Calculated properties

According to r2SCAN, SnZnCuAgTe₄ (space group I4̄) has a mass per unit volume of 5.92 g/cm³, an E_compound − E_competing phases of 10 meV atom⁻¹ and an E_coh of 2.84 eV per atom. According to r²SCAN+rVV10, InAu₂AgSb₂ (space group Cmcm) has a mass per unit volume of 10.37 g/cm³, an E_compound − E_competing phases of 91 meV atom⁻¹, an E_coh of 3.20 eV per atom and an electronic DOS g(E_F) of 0.33 per eV per atom. At the r²SCAN+rVV10 level, Zn₉Ni₂Ba (space group I4₁/amd) shows a mass per unit volume of 7.51 g/cm³, an E_compound − E_competing phases of 27 meV atom⁻¹, an E_coh of 2.49 eV per atom and an electronic DOS g(E_F) of 0.56 per eV per atom. According to r²SCAN+rVV10, AgInTeSe (space group I212121) has a mass per unit volume of 5.86 g/cm³, an E_compound − E_competing phases of 11 meV atom⁻¹ and an E_coh of 3.16 eV per atom. According to r²SCAN+U, Zr₂CuNaF₁₁ (space group P1̄) has a mass per unit volume of 3.78 g/cm³ and an E_compound − E_competing phases of 11 meV atom⁻¹. At the r²SCAN+rVV10 level, AuBi₂₄Sb₇S₄₈ (space group P1) shows a mass per unit volume of 6.03 g/cm³, an E_compound − E_competing phases of 44 meV atom⁻¹ and an E_coh of 3.27 eV per atom. At the r²SCAN+rVV10 level, face-centered cubic Al shows a mass per unit volume of 2.82 g/cm³, an E_coh of 3.74 eV per atom and an electronic DOS g(E_F) of 0.371 per eV per atom. When it is measured, the density is 2.697 g/cm³ (fcc) and the cohesive energy is 3.36 eV per atom (fcc). According to r2SCAN, Zr₄MgN₅ (space group C2/m) has a mass per unit volume of 6.47 g/cm³, an E_compound − E_competing phases of 29 meV atom⁻¹, an E_coh of 6.65 eV per atom and an electronic DOS g(E_F) of 0.25 per eV per atom. According to r2SCAN, Tm₃S₂ (space group R3̄m) has a mass per unit volume of 8.39 g/cm³ and an electronic DOS g(E_F) of 0.54 per eV per atom. At the r2SCAN level, Sc₄GeTe₃ (space group Cmmm) shows a mass per unit volume of 5.38 g/cm³, an E_compound − E_competing phases of 16 meV atom⁻¹, an E_coh of 4.61 eV per atom and an electronic DOS g(E_F) of 0.49 per eV per atom. At the r2SCAN level, ScNbCN (space group R3m) shows a mass per unit volume of 6.00 g/cm³, an E_compound − E_competing phases of 138 meV atom⁻¹, an E_coh of 6.99 eV per atom and an electronic DOS g(E_F) of 0.34 per eV per atom. At the r²SCAN+U level, V₂CaCs₂O₇ (space group P2₁/c) shows a mass per unit volume of 3.90 g/cm³ and an E_compound − E_competing phases of -23 meV atom⁻¹. According to r2SCAN, BiZrMg (space group P4/nmm) has a mass per unit volume of 7.50 g/cm³, an E_compound − E_competing phases of 230 meV atom⁻¹, an E_coh of 3.43 eV per atom and an electronic DOS g(E_F) of 0.54 per eV per atom. According to r²SCAN+rVV10, MgGa2GeN4 (space group Pmn21) has a mass per unit volume of 5.29 g/cm³, an E_compound − E_competing phases of 4 meV atom⁻¹ and an E_coh of 4.64 eV per atom. According to r²SCANh, Al₇InScLa₇O₂₄ (space group Cm) (nonmagnetic calculation) has a mass per unit volume of 6.35 g/cm³. At the r²SCAN+U level, BaFe₂O₉P₂ (space group Pnma) shows a mass per unit volume of 3.99 g/cm³ and an E_compound − E_competing phases of 24 meV atom⁻¹. At the r²SCAN+rVV10 level, YTe₂S (space group Cmcm) shows a mass per unit volume of 5.84 g/cm³, an E_compound − E_competing phases of 85 meV atom⁻¹, an E_coh of 4.39 eV per atom and an electronic DOS g(E_F) of 0.15 per eV per atom. At the r2SCAN level, Zn₃Ti₃C (space group Fd3̄m) shows a mass per unit volume of 6.15 g/cm³, an E_compound − E_competing phases of -11 meV atom⁻¹, an E_coh of 4.25 eV per atom and an electronic DOS g(E_F) of 0.52 per eV per atom. According to r2SCAN, C14 Os₂Ho has a mass per unit volume of 17.10 g/cm³, an E_compound − E_competing phases of -228 meV atom⁻¹ and an electronic DOS g(E_F) of 1.01 per eV per atom. At the r2SCAN level, HfScN (space group P3m1) shows a mass per unit volume of 8.36 g/cm³, an E_compound − E_competing phases of 109 meV atom⁻¹, an E_coh of 6.42 eV per atom and an electronic DOS g(E_F) of 0.46 per eV per atom. At the r2SCAN level, Al2Ge2O7 (space group P-31m) shows a mass per unit volume of 3.82 g/cm³, an E_compound − E_competing phases of 25 meV atom⁻¹ and an E_coh of 5.62 eV per atom. At the r2SCAN level, BiSb3Se6 (space group R3m) shows a mass per unit volume of 6.03 g/cm³, an E_compound − E_competing phases of 21 meV atom⁻¹ and an E_coh of 2.81 eV per atom. According to r2SCAN, Pd₂BaGeAs (space group I4mm) has a mass per unit volume of 7.68 g/cm³, an E_compound − E_competing phases of 68 meV atom⁻¹, an E_coh of 4.16 eV per atom and an electronic DOS g(E_F) of 0.54 per eV per atom. At the r2SCAN level, GeSi₃O₈ (space group Immm) shows a mass per unit volume of 4.82 g/cm³, an E_compound − E_competing phases of 131 meV atom⁻¹ and an E_coh of 5.94 eV per atom.